Simulation summary

Neutral Co on the S site in Co1 P1 S1 (space group Pmn2_1, no. 31) (periodic cell with 24 atoms) was studied in r²SCAN, where its mean outward shift of the defect site's first shell of neighbours equals 0.057 Å and its largest shift of a host atom equals 0.074 Å.
Within r²SCAN, Sc at the Ca position in calcium copper fluoride (CaCuF5) (space group C2/c, no. 15) (substituted fraction x = 1/4) (remark: not the ground state) is found to have a theoretical widest gap near the Fermi level of 3.513 eV and a theoretical gap between filled and empty levels of 0.000 eV.
A neutral Ga vacancy (site 2 of 3) in Mg2AgGa8 (space group P4/mmm) (33-atom cell) was studied in r²SCAN, where its density of states within about 0.4 eV of the Fermi level equals 0.345 states/eV per atom.
Within PBEsol, ordered Mg0.5Cd0.25Zn0.25S0.75Te0.25 (space group Pm, no. 6) is found to have a transverse speed of sound in a polycrystal of 2.150 km/s, an elastic Debye temperature of 248.3 K and a hole mass (harmonic mean over directions) of 0.372 m_e.
Within r²SCAN, the neutral Ba self-interstitial in barium gallium silicide (BaGa3Si) (space group I4mm, no. 107) (45-atom supercell, elemental reference states) (remark: doubtful) is found to have a defect formation energy of 4.02 eV.
As1 B3 P2(11-20) surface (space group P3m1, no. 156) (d_slab = 9.8 Å) was studied in r²SCAN, where its surface energy equals 1.84 J/m².
strontium lanthanum iridium silicide (SrLa2Ir6Si6) (space group Fmmm, no. 69) was studied in r²SCAN, where its mean distance from La to its 16 nearest neighbours equals 3.264 Å.
Within r²SCAN, intermetallic RuPt2Ni2Al5 (space group P4mm, no. 99) is found to have a density of states within about 0.4 eV of the Fermi level of 0.370 states/eV per atom.
Within r²SCAN, the (100) facet of lanthanum osmium germanide (LaOsGe3) (space group I4mm, no. 107) (d_slab = 8.8 Å) is found to have a surface energy of 1.21 J/m².
Within PBEsol, intermetallic RhIr8 (space group I4/mmm, no. 139) is found to have a volume of 14.0 Å³ per atom.
Within PBEsol, intermetallic Y2Ir3Ga(10-10) surface (space group P6_3/mmc, no. 194) (d_slab = 4.7 Å) is found to have a surface energy of 2.03 J/m².
Within PBEsol, Hf4GeC2P (space group P-6m2) is found to have a density of states within about 0.2 eV of the Fermi level of 0.322 states/eV per atom, a shear modulus (Hill average) of 116.8 GPa, a Young's modulus (Hill average) of 287.0 GPa, an elastic constant C11 of 307.0 GPa, an elastic constant C12 of 89.22 GPa and an elastic constant C13 of 119.4 GPa.
intermetallic Hf5Rh4Cu(110) surface (space group P4/mmm, no. 123) (d_slab = 4.6 Å) was studied in r²SCAN (remark: doubtful), where its density of states within about 0.2 eV of the Fermi level equals 0.691 states/eV per atom.
intermetallic CoNi2Sn4(001) surface (space group C2/m, no. 12) (d_slab = 5.0 Å) was studied in HSE06 (remark: doubtful), where its density of states within about 0.2 eV of the Fermi level equals 0.440 states/eV per atom.
Within r²SCAN+SOC, Ba2 Cu4 Ge1 Sb3 (space group C222, no. 21) is found to have a density of states within about 0.4 eV of the Fermi level of 0.338 states/eV per atom.
Within SOGGA, Ti3MoN4 (space group C2/m) is found to have a theoretical band gap of 0.00 eV.
Se at the O position in CdI2-type NiO2 (substituted fraction x = 1/18) was studied in r²SCAN+D3(BJ), where its lattice constant a equals 2.799 Å and its mean distance from the doped site to its 3 nearest neighbours equals 2.280 Å.
Within LDA, the (010) facet of lanthanum nickel silicide (La3NiSi3) (space group Imm2, no. 44) (d_slab = 10.8 Å) (remark: doubtful: it includes the strain energy of another functional's geometry) is found to have a surface energy of 1.49 J/m².
Within LDA, a nanosheet of ordered Sb2S0.5Se0.5Te2 (space group Cm, no. 8) (1-layer slab) is found to have a theoretical band gap of 0.82 eV.
TiVO4 (space group Pmma) was studied in PBEsol, where its theoretical band gap equals 0.00 eV.
Al substituting for Mg in MgZn4S4Se (space group Imm2) (1 in 5) was studied in HSE06, where its substitution energy equals 2.50 eV.
Within HSEsol, In4Se3S2 (space group C2/m) is found to have a density of states within about 0.4 eV of the Fermi level of 0.203 states/eV per atom.
The (110) facet of scandium silver fluoride (ScAgF4) (space group P2_1/c, no. 14) (d_slab = 9.7 Å) was studied in r²SCAN, where its mean distance to the nearest neighbour equals 2.058 Å, its distance between the film's outermost nuclei equals 8.695 Å and its shortest distance between two atoms equals 1.958 Å.
Within r²SCAN, W at the Mo position in zirconium molybdenum vanadium sulfide (ZrMo2VS8) (space group Imm2, no. 44) (substituted fraction x = 1/4) is found to have a density of states within about 0.4 eV of the Fermi level of 0.184 states/eV per atom, a spin polarisation near the Fermi level of 61.20 %, a net spin moment of the cell of 2.291 μB and a largest spin moment on one atom of 1.004 μB.
intermetallic V5W4Ru(101) surface (space group P4/mmm, no. 123) (d_slab = 8.9 Å) was studied in r²SCAN, where its theoretical band gap equals 0.00 eV.
Within MACE-MPA-0 (machine-learned potential), intermetallic ZrAuCu (space group I4mm, no. 107) is found to have a volume of 17.5 Å³ per atom.
intermetallic Zr2AuAl2(100) surface (space group P4/mbm, no. 127) (d_slab = 19.7 Å) was studied in HSE06, where its density of states within about 0.2 eV of the Fermi level equals 0.286 states/eV per atom.
Ge at the Ga position in As2 Ga1 In2 Sb1 (space group P-3m1, no. 164) (substituted fraction x = 1/4) was studied in PET-OMat-S (machine-learned potential), where its substitution energy equals 0.25 eV.
Sb at the Ge position in As1 Cd1 Ge1 P1 (space group C2, no. 5) (substituted fraction x = 1/10) was studied in r²SCAN+D3(BJ)-ATM, where its theoretical widest gap near the Fermi level equals 0.552 eV and its theoretical gap between filled and empty levels equals 0.000 eV.
Within r²SCAN+D3(BJ), tungsten rhenium sulfide (W2ReS6) (space group Cm, no. 8) is found to have a volume of 17.9 Å³ per atom.
Within r²SCAN, a neutral Te vacancy (4-fold site) in scandium silver telluride (ScAgTe2) (space group R3m, no. 160) (28-atom supercell, elemental reference states) is found to have a defect formation energy of 2.55 eV.
Within HSE12, a film with its surfaces parallel to the (110) planes of intermetallic CaPdBi (thickness of about 7 Å, with substitution of the outermost Ca by La) is found to have a work function of 3.75 eV.